Calculated properties

compound; space group; system; functional; remark; result
AlN; P63mc; ordered alloy with Mn on 1 of 8 Al sites, wurtzite structure, neutral Al7MnN8 cell of symmetry P3m1; r²SCAN; good to about 1 Å³; volume change per Mn atom (from the pure host) 2.9 Å³
fluorinated β-Ga2O3(010), with 11.6 F per nm²; -; ligand transfer F* + SiHCl(CH3)2 → Cl* + SiHF(CH3)2, which hands Cl to a top Ga atom (originally bonded to 3 F and 2 O), 1.37 nm² cell; HSE06-D3(BJ)//r²SCAN+rVV10; "not checked against measurements; the ligand ends on another atom; the surface is metastable, as it has a lower form"; reaction energy (from the most strongly bound state found to the separated products) 1.09 eV
clean rutile SnO2(110) slab; -; ordered monolayer of the phosphonic acid C12H24F3O3P (R-PO(OH)2 → RPO3H* + H*, R = 12,12,12-trifluorododecyl, H* on a surface anion), 4.66 molecules per square nanometre, with 2 in the computational cell; r²SCAN+rVV10 on rev-vdW-DF2 geometries; "not checked against measurements; sensitive to the slab's thickness; not every molecule is bonded to the surface"; reaction energy per molecule (from the uncoated surface and the gas, negative if favourable) -3.83 eV
HZO; #2; Co_Zr defect, chemically ordered alloy; r²SCAN with HSE06 band edges; "a charge may not be stable; the carriers may be the host's own; this method missed its lab check"; lowest stable charge -3 e